Computed values

When orthorhombic Sn2Pb5Se7 [Immm] (Immm ordering, 29% unlike pairs) is calculated with GFN1-xTB (tight binding), the energy relative to the Immm ordering with 43% unlike pairs is 6.093 meV atom⁻¹.